## Ni₂Ge₃O₈ (100) surface (space group C2/m), 9.4 Å film
PBEsol results
total magnetic moment per atom: 0.31 μB/atom

## Mg2SnSiAs4 (space group I-4), (100) surface, 6.0 Å film
MACE-MPA-0 (machine-learned potential) results
surface energy per unit area: 0.55 J/m^2

## Ru2IrCuAl4 (space group P4/mmm), neutral Ir vacancy, 32-atom cell
r2SCAN results
average outward displacement of the defect's nearest neighbors: 0.014 angstrom
maximum atomic displacement in the host lattice: 0.073 angstrom

## pyrite-type PbO2 (space group Pa-3), P substituting for O, 1 in 16
r2SCAN+rVV10 results
ΔE_sub: 2.20 eV